Calculated properties

MgB2TiO6 (space group R-3) by PBEsol => formation enthalpy -2.78 eV/atom